Calculated properties

According to PBEsol, Mo₅Si₃ (pentamolybdenum trisilicide) (I4/mcm, No. 140) (W₅Si₃ prototype, [100] tensile loading, all other stresses zero) (remark: the same calculation in r2SCAN missed its lab check) has a tensile σ_ideal (first true-stress peak) of 26.0 GPa.

According to RPBE//r2SCAN+rVV10, the etch step (*N)2(*NH)SiF + HF(g) + HF(g) → (*N)(*NH)SiF2 + *NH + HF(g) (HF breaking the Si-N back bond (to *N), with a second HF as the proton's relay) on β-Si₃N₄(0001) slab covered with 6.0 F/nm² and 6.0 NH/nm² (1.50 nm² supercell) (remark: r2SCAN+rVV10 missed its lab check on barriers; the saddle may be that of another motion) has an Ea (from the adsorbed state) of 1.12 eV, a TS energy relative to isolated reactants of 0.94 eV and an overall reaction barrier, taken as the greatest climb from any state to a later one on the energy profile including desorption of 1.12 eV.

At the PBEsol on HSE06 geometries level, O-site N paired with O-site F (N_O–F_O) in bixbyite yttrium oxide (charge +1, spin 1/2, about C1 symmetry, nucleus: F with 4 Y at 2.33 to 2.53 Å, part of the defect, 2.96 Å from the atom with the most spin) shows a net unpaired spin inside the atomic Voronoi polyhedron of 0.000 electrons.

According to r2SCAN+rVV10//rev-vdW-DF2, SiI₃OCH(CH₂N(CH₃)₂)(CH₃) adsorbed on NiSi(010) with mixed Ni/Si termination (lattice axes ordered b < a < c) (remark: the same calculation in rev-vdW-DF2 missed its lab check; the surface itself rearranges) has a chemisorption or physisorption energy (negative if bound) of -2.05 eV and a formation energy (against CH4(g), NH3(g), H2O(g), SiH4(g), HI(g) and H2(g)) of 0.02 eV.

According to r2SCAN on r2SCAN+rVV10 geometries, a C atom (in C2H5O; bonded to 2 H, O and C) of the adsorbed product of the step OH* + EtOH → OEt* + H2O on hydroxylated wurtzite ZnO(0001) with a bridging OH density of 5.6 × 10¹⁴ cm⁻² (surface concentration Γ = 0.92 nm⁻²) (remark: the slab has an unscreened polarization field; the product may have lower forms) has a ground-state Bader charge of C of 0.58 e, a q_Bader(C) with the core hole (hole charge included) of -0.53 e and a ΔN_Bader of the adsorbate (core-hole state minus ground state, overestimates charge transfer) of 0.18.

According to r2SCAN, interstitial C near the interface of nitrided SiO2 on 4H-SiC(11-20) (2.3 Å into the 4H-SiC from interface 2, bonded to 1 C + 1 N + 1 Si at charge +2, bonded to 4 Si at charge -1, Fermi level at the VBM of 4H-SiC, against graphite) (remark: one site in one model; the defect moves or rebonds away from this site; not checked against measurements) has a formation energy for a defect charge of +1 of 3.50 eV and a formation energy for a defect charge of 0 of 4.30 eV.

According to PBE0-D3(BJ)/SMD//B3LYP-D4, the oxidation of the Si-Si bond of SiHF-Si by H₂O₂ with F⁻ in water, on an edge of a ten-atom silicon cage capped with H as on a (100) face (cluster model) (3 extra explicit H2O, preassociated etchant at 1 mol/L, multistep oxidation) (remark: this method missed its lab check) has a reactant-complex free energy at 25 °C, referenced to the free reactants of 23.8 kJ mol⁻¹, a Gibbs free energy at 25 °C of adduct intermediate Int1 referenced to the infinitely separated reactants of 26.0 kJ mol⁻¹, a free energy at 25 °C of the second activated complex (2 hydrogen transfers) relative to the sum of the individual reactant free energies of 31.6 kJ mol⁻¹, a second-intermediate free energy referenced to the free reactants (adduct, 25 °C) of 24.0 kJ mol⁻¹, a Gibbs energy of the third transition state relative to the separated reactants (2 Si-O bonds form, Si-Si breaks and O-O breaks, 25 °C) of 58.0 kJ/mol and a Gibbs free energy change from the separated reactants to the product complex at 25 °C of -470.9 kJ mol⁻¹.

According to r2SCAN+rVV10, the band of the up-and-down vibration of H bonded to three Ir (one mode per cell) at the reacting site after the step Ru(EtCp)2 → C14H17Ru* + H* (Ru(EtCp)2 dissociates at a C-H bond of an ethyl's CH3) on bare Ir(111) (1.0 nm² cell) (remark: such values missed their lab check in r2SCAN+rVV10; the product may have lower forms) has a harmonic frequency of 1184 1/cm and a harmonic frequency of the deuterated isotopologue (D replacing H) of 838 1/cm.

At the harmonic transition-state theory on r2SCAN+rVV10//rev-vdW-DF2 level, the reaction SiH3Cl* → SiH2Cl* + H* on Co/Si-terminated CoSi(100) precovered with 4.3 PF3 per nm² (1.17 nm² cell) (remark: the same calculation in rev-vdW-DF2 missed its lab check on clean surfaces' barriers; the slab's lower magnetic state isn't used) shows a log10 of the reverse rate constant in s⁻¹ at 300 °C, per site at unit coverages of 11.8 and a log10 of the reactive sticking coefficient at 300 °C, neglecting site blocking by the layer of 0.0.

According to HSE06 on r2SCAN+rVV10 geometries, the 180° ferroelectric domain wall parallel to (010) in the polar orthorhombic (Pca2_1) phase of Hf₀.₉₂₉Ti₀.₀₇₁O₂ (tetragonal mode changing sign across the wall, no offset between polar layers, locally Pbca, one random occupation of a 168-site cell) (remark: not checked against measurements) has a domain-wall energy of -12 mJ/m².

At the HISS level, an N vacancy near the interface of SiO₂ on the polar faces of GaN (3.2 Å into GaN from interface 2, N-polarity (0001̄) face of GaN touching SiO₂, 4 bonds to Ga) (remark: one site in one model; the same calculation in HSE06 missed its lab check) shows a spacing of the (q/q−1) and (q+1/q) charge transition levels, U_eff = ε(q/q−1) − ε(q+1/q), at q = 0 of -0.13 eV.

At the RPBE//r2SCAN+rVV10 level, the reaction O-H* + CoCl2(tmeda) → O-CoCl(tmeda)* + HCl (first ligand exchange; tmeda = tetramethylethylenediamine) on low-cristobalite SiO₂(101) with 4.9 single silanol groups per square nanometre (surface cell area 1.63 nm²) (remark: not checked against measurements) shows a binding energy before reaction (negative if bound) of 0.02 eV, an E_rxn (separated products vs. separated reactants) of 0.61 eV, an overall reaction energy at the best site found, separated reactants to separated products of 0.65 eV, a reaction energy ΔE, separated reactants → adsorbed products (before desorption) of 1.08 eV and an energy required to desorb the gaseous product of -0.47 eV.

At the DD-PBE0 on HSE06 geometries level, Zr-site Sc paired with Zr-site Ge (Sc_Zr–Ge_Zr) in monoclinic zirconia (charge 0, spin 1/2, about C1 symmetry, nucleus: O with 1 Ge at 1.86 Å and 1 Zr at 2.17 Å, with the most spin) (remark: a lower, rearranged state exists) shows a ¹⁷O Fermi contact term of -49.7 MHz, an A_dip(¹⁷O) (A∥ = A_iso + 2A_dip) of -88.0 MHz, a CQ(¹⁷O) of 9.10 MHz and a net unpaired spin inside the atomic Voronoi polyhedron of 0.555 electrons.

At the r2SCAN level, InP (space group F-43m) doped with 6.1×10²⁰ cm⁻³ Tl occupying 3.12% of the In sublattice (regular array of uncharged dopant atoms, r2SCAN+rVV10-optimized cell of the undoped host, spin-orbit effects omitted) (remark: the same calculation in HSE06 missed its lab check) shows a theoretical bandgap shift upon doping, measured between the host-like band edges of -0.062 eV.

At the r2SCAN level, an extra Co atom in hydrogenated amorphous silicon carbonitride (SiCN:H) with 21% H (Fermi level at mid-gap) (remark: not checked against measurements; the glass is a bond-switching model; the guest binds to a flaw of the glass in some cells) shows a most stable charge state of 0.00 e.

At the B3LYP-D4/C-PCM level, the transition state for cleaving the Mo-O bond of the MoO₂(OH)-OMoO₂OH cluster model of MoO₃ with water in aqueous solution (no further explicit waters, etchant at 1 mol/L, hydrolysis; at this point: Mo-O breaks) shows a Mo–O(leaving group) distance of 3.070 angstrom and a magnitude of the unstable-mode frequency of 69 1/cm.